- Mo/AlAs(110) interface: r2SCAN with HSE06 band edges (remark: this method failed a lab check: a barrier's change between two contacts on one III–V crystal; this method failed a lab check: a barrier's change between two nitrides or other such compounds on Si or Ge) electron barrier 0.819 eV, hole barrier 1.17 eV
- Pm-3m CoGa(111) on P63/mmc BN(0001): r2SCAN+rVV10 with HSE06 band edges (remark: this method failed a lab check: a barrier's change between two metals on one substrate) electron barrier 2.32 eV, hole barrier 3.20 eV
- film of TaNi3(001) [Pmmn] on LaCuOSe(101) [P4/nmm]: r2SCAN+rVV10 with HSE06 band edges (remark: this method failed a lab check: a barrier's change between two metals on one substrate) electron barrier 1.75 eV, hole barrier 0.878 eV
- film of TiAl3(001) [I4/mmm] on ScF3(100) [Pm-3m]: r2SCAN+rVV10 with HSE06 band edges (remark: this method failed a lab check: a barrier's change between two metals on one substrate) electron barrier 1.58 eV, hole barrier 7.21 eV
- film of TaN(100) [Fm-3m] on Mg3Sb2(0001) [P-3m1], fit 2: r2SCAN+rVV10 with HSE06 band edges (remark: this method failed a lab check: a barrier's change between two metals on one substrate) electron barrier -0.261 eV, hole barrier 0.778 eV
- Fm-3m Al(100) on I-42m Cu2CdSiTe4(001): r2SCAN+rVV10 with HSE06 band edges (remark: this method failed a lab check: a barrier's change between two metals on one substrate) electron barrier 0.481 eV, hole barrier 0.658 eV
- film of FePt(101) [P4/mmm] on AcBr3(10-10) [P6_3/m]: r2SCAN+rVV10 with HSE06 band edges (remark: this method failed a lab check: a barrier's change between two metals on one substrate) electron barrier 1.91 eV, hole barrier 3.02 eV
- film of HfH2(101) [I4/mmm] on AlN(11-20) [P6_3mc]: r2SCAN+rVV10 with HSE06 band edges (remark: this method failed a lab check: a barrier's change between two metals on one substrate) electron barrier 2.55 eV, hole barrier 3.09 eV
- monolayer GaS on Td-MoTe2: r2SCAN+rVV10 with HSE06 band edges (remark: this method failed a lab check: a barrier's change between two contacts, against spectra) electron barrier 1.22 eV, hole barrier 2.06 eV
- film of Co(0001) [P6_3/mmc] on AgYTe2(101) [P-42_1m]: r2SCAN+rVV10 with HSE06 band edges (remark: this method failed a lab check: a barrier's change between two metals on one substrate) electron barrier 0.850 eV, hole barrier 0.587 eV
- Fm-3m Al(110) on Fd-3m ZnAl2O4(110): r2SCAN+rVV10 with HSE06 band edges (remark: this method failed a lab check: a barrier's change between two metals on one substrate) electron barrier 2.38 eV, hole barrier 3.65 eV
- Cu(110)/monolayer SnSe2: r2SCAN+rVV10 with HSE06 band edges (remark: the sheet didn't stay whole; this method failed a lab check: a barrier's change between two contacts, against spectra) electron barrier 0.267 eV, hole barrier 1.17 eV
- P63/mmc Be(0001) on I-42d CuGaS2(101): r2SCAN+rVV10 with HSE06 band edges (remark: this method failed a lab check: a barrier's change between two metals on one substrate) electron barrier 0.897 eV, hole barrier 1.29 eV
- film of Hf(0001) [P6_3/mmc] on MgSe2(100) [Pa-3]: r2SCAN+rVV10 with HSE06 band edges (remark: this method failed a lab check: a barrier's change between two metals on one substrate) electron barrier 0.624 eV, hole barrier 2.04 eV
- film of ScSi(010) [Cmcm] on AlAs(110) [F-43m]: r2SCAN+rVV10 with HSE06 band edges (remark: this method failed a lab check: a barrier's change between two metals on one substrate) electron barrier 0.858 eV, hole barrier 1.12 eV
- film of MoN(10-10) [P6_3mc] on Ba2ZnN2(001) [I4/mmm]: r2SCAN+rVV10 with HSE06 band edges (remark: this method failed a lab check: a barrier's change between two metals on one substrate) electron barrier 0.122 eV, hole barrier 1.06 eV